DFT results

Crystal; Symmetry; experiment; Theory; Result
Sc3Cu4Ge4; Immm; -; r²SCAN; "mass per unit volume 6.52 g cm⁻³; signed distance to the hull of all other phases (positive above) -38 meV atom⁻¹; energy of cohesion 4.54 eV/atom; electronic density of states at the Fermi level N(EF) 0.19 per eV per atom"
ScAgGe; P-62m; -; r²SCAN; "mass per unit volume 6.79 g cm⁻³; signed distance to the hull of all other phases (positive above) -7 meV atom⁻¹; energy of cohesion 4.19 eV/atom; electronic density of states at the Fermi level N(EF) 0.15 per eV per atom"
hexagonal diamond elemental silicon; -; Si (phase not stated): density = 2.33 g/cm³ (p+ diffused layer); LAK; "mass per unit volume 2.29 g cm⁻³; signed distance to the hull of all other phases (positive above) 17 meV atom⁻¹"
Ta2VRu; No. 225; -; r²SCAN; "mass per unit volume 13.69 g cm⁻³; signed distance to the hull of all other phases (positive above) 33 meV atom⁻¹; energy of cohesion 7.00 eV/atom; electronic density of states at the Fermi level N(EF) 0.47 per eV per atom"